DFT results

Crystal  Symmetry  Method  d ln M/d ln V  Bulk modulus of elasticity [GPa]
Co4GaAl3  Pmmm  DFT-r2SCAN  4.56  175